Within HSE06 hybrid DFT, a defect pair of a substitutional Sr impurity at the Hf site and a substitutional Ta impurity at the Hf site in HfZrO4 (Pc) (polar orthorhombic phase, Hf and Zr in alternate (001) planes, charge 0, spin 1/2, about C1 symmetry, nucleus: Ta with 7 O at 1.85 to 2.28 Å, part of the defect, 3.74 Å from the atom with the most spin) (remark: transition-metal guests' couplings missed their lab check; this charge is never the stable one; the PAW potential made test molecules' isotropic parts too large; the isotropic part lacks core polarization; in a test radical the isotropic part was over 25% off the all-electron value) is found to have a principal ¹⁸¹Ta hyperfine value (smallest in size) of -0.08 MHz, a principal ¹⁸¹Ta hyperfine value (middle in size) of -0.42 MHz and a principal ¹⁸¹Ta hyperfine value (largest in size) of -0.48 MHz.